{"formula": "α-cristobalite SiO2(101) with 4.9 single silanols per nm²", "case": "C atom (in C7H11Ru; bonded to 3 H and C; one of 2 alike) of the adsorbed product of the step O-H* + Ru(EtCp)(dmpd) → O-Ru(dmpd)* + EtCpH (dmpd = 2,4-dimethylpentadienyl), coverage 0.61 per nm²", "xc": "PBEsol ΔSCF on r²SCAN+rVV10 geometries", "remark": "not checked against measurements; the product may have lower forms", "core-level C 1s binding-energy shift (relative to C bonded to 3 H and C in gaseous Ru(EtCp)(dmpd), 1.52 Å from its heavy neighbour) [eV]": 0.19}